DFT results

Within r2SCAN+rVV10, MeOH adsorbed on bare cubic TaN(100), distorted (coverage 0.65 per nm², intact) (remark: the thin slab distorts; the surface is metastable, as it has a lower form) is found to have a shortest bond from adsorbate O to surface Ta of 2.23 Å, a largest-magnitude change in C-O bond length on adsorption (signed) of 0.019 Å, a largest-magnitude change in O-H bond length on adsorption (signed) of 0.018 Å and a largest-magnitude change in C-H bond length on adsorption (signed) of -0.007 Å.